compound & space group & case & functional & remark & result \\
\hline
Ga1 Sc2 Zn1 & P4/mmm & - & SG4 & - & E$_{f}$ -0.54 eV atom⁻¹ \\
BaSr3Cd4In4 & Pm & - & GGA-PBEsol & - & frequency of the lowest Γ-point optical mode (negative values denote imaginary frequencies) 47.01 1/cm \\
Al2 Y1 & P6/mmm & - & GGA-PBEsol & without LO-TO splitting & maximum zone-center phonon frequency (no LO-TO splitting) 362 1/cm \\
Ag2 O6 Sn1 Te1 & R3 & - & GGA-PBEsol & - & E$_{f}$ -0.92 eV atom⁻¹ \\
Cu6 In2 N1 & Fm-3m & - & GGA-PBEsol & - & atomic volume 13.0 A^3/atom \\
La6 O4 Pb1 Sn1 & Cmmm & - & HSE06 hybrid DFT & - & E$_{f}$ -2.28 eV atom⁻¹ \\
Al2 Ca1 Pt1 & R3m & - & HSEsol & - & density of electronic states g(E) within roughly 0.2 eV on either side of the Fermi level 0.349 states/eV per atom; mean magnitude of the group velocity on the Fermi surface 8.042 10⁵ m/s \\
Ga7P2As5 & R3m & - & GGA-PBEsol & doubtful & low-frequency dielectric constant 14.8 \\
P3 Y2 Zr1 & I4/mmm & ε$_{biax}$ = +1% in the (001) plane & HSE06 hybrid DFT & without LO-TO splitting & maximum zone-center phonon frequency (no LO-TO splitting) 344 1/cm \\
CrRh2 & P63/mmc & - & r2SCAN+rVV10 & - & atomic volume 12.9 A^3/atom \\
Al1 As1 Ru1 & P4/nmm & - & HSE06 hybrid DFT & without LO-TO splitting & maximum zone-center phonon frequency (no LO-TO splitting) 407 1/cm \\
Co2 W1 & Immm & - & SevenNet-0 (machine-learned potential) & - & E$_{f}$ -0.11 eV atom⁻¹ \\
Al1 C1 Sc3 & Cmmm & - & r2SCAN meta-GGA & - & E$_{f}$ -0.65 eV atom⁻¹ \\
Ba2 O6 Rh1 V1 & Fm-3m & - & GGA-PBEsol & doubtful: the gap is so narrow that the bands may be inverted & m$_{e}$* 0.32 m₀ \\
Ba4AsBiO & I4mm & - & GGA-PBEsol & - & bulk modulus B$_{0}$ 36 GPa \\
Ag5 In1 & P-62m & - & AM05 & - & E$_{f}$ -0.05 eV atom⁻¹ \\